DFT results

1. rutile TiO2 (P42/mnm): LDA calculated smallest direct gap 1.797 eV; vs observed: smallest direct gap = 3.2 eV (rutile)
2. ordered Ge₀.₂₅Si₀.₇₅ (P3m1): GGA-PBE calculated smallest direct gap 0.764 eV